formula, case, theory, remark, "lowest of the three principal elastic dipole components, charge -1, Fermi level pinned to the VBM (positive = lattice dilation) [eV]", "intermediate principal value of the force dipole tensor (elastic dipole, positive for dilation of the crystal) in the -1 charge state, EF at the valence band top [eV]", "highest principal component of the elastic dipole tensor, P_max (charge state -1, Fermi level at the valence band maximum, positive for expansion of the host) [eV]"
monoclinic Ga2O3, "oxygen–zirconium complex (O_i–Zr_Ga), in its lowest form at each charge", HSE06, not checked against measurements, 17.5, 23.3, 23.8